Calculated properties

* interstitial fluorine in amorphous indium zinc oxide (In:Zn = 2:1), site where it relaxes to a fluoride ion in the -1 charge state, d(F–Zn) = 2.07, 2.08, 2.24 Å, E_F = E_C, μ_F = ½E(F2): HSE06 (remark: a learned potential made the glass; not checked against measurements; one site in one model) formation energy (charge -1) -2.58 eV
* Ir(C2H4)Cp adsorbed on Ir(100): RPBE//rev-vdW-DF2 (remark: the same calculation in rev-vdW-DF2 missed its lab check; an adsorbate's ring lies on the surface, and has nearly left its metal) formation energy (against Ir(s), CH4(g) and H2(g)) 7.38 eV
* CH3CH on the Al-terminated (100) surface of NiAl: optB88-vdW//rev-vdW-DF2 (remark: the same calculation in rev-vdW-DF2 missed its lab check) formation energy (against CH4(g) and H2(g)) 0.71 eV
* Ru(Me-amd)(CO) adsorbed on Al/Ru-terminated RuAl(110), Me-amd: N,N'-dimethylacetamidinate: rev-vdW-DF2 (remark: this method missed its lab check) formation energy (against Ru(s), CH4(g), NH3(g), H2O(g) and H2(g)) 4.79 eV
* adsorbed SiH2CH3 on the Si-terminated (111) surface of CoSi2 at a preadsorbed Si coverage of 16.1 atoms nm⁻², simulation cell of 1.12 nm² in the surface plane: optB88-vdW//rev-vdW-DF2 (remark: the same calculation in rev-vdW-DF2 missed its lab check on clean surfaces) formation energy (against CH4(g), SiH4(g) and H2(g)) -0.58 eV, change in adsorption energy from the clean surface (positive if weaker) 0.00 eV
* OH on N(CH3)2-precovered Mo(110) (4.5 N(CH3)2/nm²), simulation cell of 1.12 nm² in the surface plane: r2SCAN+rVV10//rev-vdW-DF2 (remark: the same calculation in rev-vdW-DF2 missed its lab check on clean surfaces) formation energy (against H2O(g) and H2(g)) -1.23 eV, change in adsorption energy from the clean surface (positive if weaker) 0.33 eV
* adsorbed HCO on Ru(0001) bearing 1.3 preadsorbed 1,5-cyclooctadiene (cod) molecules per nm², 1.59 nm² cell, cod: 1,5-cyclooctadiene: rev-vdW-DF2 (remark: this method missed its lab check on clean surfaces) formation energy (against CH4(g), H2O(g) and H2(g)) 1.13 eV
* interstitial oxygen near the interface between amorphous Al2O3 and the underlying amorphous SiO2, 4.7 Å inside amorphous Al2O3 from interface 1, 2×Al + 1×O bonding in charge state +1, 3×Al in charge state -2, Fermi level at VBM(a-Al2O3), μ referenced to gas-phase O2: HSE06 (remark: one site in one model; includes a wider rearrangement of the stack; not converged with the cell's size; not checked against measurements) formation energy (charge -1) 2.86 eV
* Ti on Si's site near the interface of pseudomorphic Si0.75Ge0.25 on Si(001), 2.1 Å into the Si0.75Ge0.25 from interface 1, at a site bonded to 4 Si, Fermi level at the VBM of Si0.75Ge0.25, against hcp Ti and Si: HSE06 (remark: one site in one model; a hybrid's energy for a metal is a doubtful reference; not checked against measurements) formation energy (charge 0) 2.10 eV, formation energy (charge -1) 2.72 eV
* Cl dopant at the O site of amorphous In-Zn-O with cation ratio In:Zn = 1:3, O site originally coordinated by two Zn (1.92, 2.15 Å) and two In (2.17, 2.43 Å), Fermi level at the CBM, relative to ½Cl2 and ½O2: DD-PBE0 (remark: a learned potential made the glass; not checked against measurements; one site in one model; includes a lasting rearrangement of the glass) formation energy (charge +1) 1.63 eV
* C interstitial near the nitrided SiO2/4H-SiC interface on the polar faces, 1.2 Å into the amorphous SiO2 from interface 1, the Si face, (0001), of 4H-SiC against nitrided SiO2, bonded to 1 C + 1 H at charge +2, bonded to 1 C + 1 H + 2 Si at charge -2, Fermi level at the VBM of 4H-SiC, against graphite: r2SCAN (remark: one site in one model; the defect moves or rebonds away from this site; not converged with the cell's size; not checked against measurements) formation energy (charge +2) -0.29 eV
* COOH adsorbed on Rh(100): RPBE//rev-vdW-DF2 (remark: the same calculation in rev-vdW-DF2 missed its lab check) formation energy (against H2O(g), CH4(g) and H2(g)) 1.94 eV
* Zr(CH3NCH2)(N(CH3)2) adsorbed on Al-terminated D023-ZrAl3(110): r2SCAN+rVV10//rev-vdW-DF2 (remark: the same calculation in rev-vdW-DF2 missed its lab check) formation energy (against Zr(s), CH4(g), NH3(g) and H2(g)) 1.67 eV
* a P vacancy near the interface of HfO2 on In-terminated InP(001), 2.0 Å into the InP from interface 2, the lower cation-terminated (001) face of InP against HfO2, at a site bonded to 4 In, Fermi level at the VBM of InP, against black P: HSE06 (remark: one site in one model; not checked against measurements) formation energy (charge +3) 0.67 eV, formation energy (charge +2) 1.30 eV, formation energy (charge +1) 1.56 eV, formation energy (charge -2) 5.71 eV
* CoCl adsorbed on Al/Co-terminated CoAl(110) precovered with 14.3 Al per nm², 0.91 nm² cell: rev-vdW-DF2 (remark: this method missed its lab check on clean surfaces; the surface itself rearranges; an adsorbed state may be short-lived) formation energy (against Co(s), HCl(g) and H2(g)) -1.19 eV
* SiH3SiH2 on Ru/Si-terminated RuSi(110) (CsCl type) with 14.4 F/nm² precoverage, simulation cell of 0.97 nm² in the surface plane: rev-vdW-DF2 (remark: this method missed its lab check on clean surfaces; the surface itself rearranges; the layer rearranges into a lower form than its reference; an adsorbed state may be short-lived; the search may have missed a lower arrangement of the layer; may include a further rebuilding of the surface; the layer is metastable) formation energy (against SiH4(g) and H2(g)) 0.14 eV
* O_i point defect near the SiO2-on-Si3N4 interface, 0.5 Å into the amorphous SiO2 from interface 2, bonded to 2 Si at charge +2, bonded to 2 Si at charge -2, Fermi level at the VBM of amorphous Si3N4, against O2 molecules: HISS (remark: one site in one model; includes a wider rearrangement of the stack; not checked against measurements) formation energy (charge +1) -1.48 eV, formation energy (charge 0) 0.21 eV
* W on Ga's site near the interface of amorphous HfO2 on amorphous InGa3Zn2O8, 0.9 Å into the amorphous InGa3Zn2O8 from interface 2, at a site bonded to 4 O, Fermi level at the VBM of amorphous InGa3Zn2O8, against bcc W and α-Ga: r2SCAN (remark: one site in one model; includes a wider rearrangement of the stack; not checked against measurements) formation energy (charge +2) -2.53 eV
* atomic Al adsorbed on Al-terminated Al3Ta(110) precovered with 17.2 Al per nm², simulation cell of 1.4 nm² in the surface plane: optB88-vdW//rev-vdW-DF2 (remark: the same calculation in rev-vdW-DF2 missed its lab check on clean surfaces) formation energy (against Al(s)) 0.39 eV, change in adsorption energy from the clean surface (positive if weaker) 0.17 eV
* near-interface H interstitial in Si2N2O/Si(001), 1.3 Å from interface 2 into the Si, 2×Si bonds at Q = +1, 1×Si bonds at Q = -1, E_F at Si valence-band top, chemical potential from the isolated H2 molecule: HSE06 (remark: one site in one model; not checked against measurements) formation energy (charge +1) 0.19 eV, formation energy (charge 0) 1.05 eV, formation energy (charge -1) 1.62 eV
* interstitial hydrogen in amorphous tin zinc oxide (Sn:Zn = 1:2), averaged over sites, Fermi level at E_C, chemical potential from ½H2: HSE06 (remark: a learned potential made the glass; not checked against measurements) formation energy (charge +1) -0.72 eV